Simulation summary

Formula & Space group & Case & Method & Remark & Surface energy [J/m²] \\
\hline
ScRhCuAl & F-43m & (110) face, 10.9-Å-thick slab & HISS & doubtful: it includes the strain energy of another functional's geometry & 1.49 \\
RaCa$_2$As$_2$ & P-3m1 & (11-20) face, 9.7-Å-thick slab & SCAN & doubtful: it includes the strain energy of another functional's geometry & 0.72 \\
FrInO$_2$ & I-42d & (110) face, 6.7-Å-thick slab & GGA-PBEsol & - & 0.69 \\
TiTaAlN & P-6m2 & (11-20) face, 7.5-Å-thick slab & MACE-MPA-0 (machine-learned potential) & - & 2.07 \\
MoIr5 & C2/m & (110) surface, 10.4 Å film & GGA-PBEsol & - & 3.52 \\
HgZn$_4$S$_3$Se$_2$ & Imm2 & (010) face, 7.9-Å-thick slab & r2SCAN+SOC & doubtful: it includes the strain energy of another functional's geometry & 0.41 \\
YSeO$_3$F & P2$_1$/c & (001) face, 7.0-Å-thick slab & GGA-PBEsol & - & 0.49 \\
In$_4$HgTe$_3$ & P2/c & (110) face, 11.1-Å-thick slab & GGA-PBEsol & - & 0.33 \\
PdAu2Sn2Sb2 & C2/m & (010) surface, 10.6 Å film & PET-OMAD-S (machine-learned potential) & - & 0.79 \\
YFeCrSi$_2$ & I-4m2 & (100) face, 7.7-Å-thick slab & GGA-PBEsol & - & 2.25 \\
ThAsS & P4/nmm & (100) face, 6.0-Å-thick slab & TM & doubtful: it includes the strain energy of another functional's geometry & 1.23 \\
ZnAl3 & C2/m & (010) surface, 8.4 Å film & PET-OMat-S (machine-learned potential) & - & 0.86 \\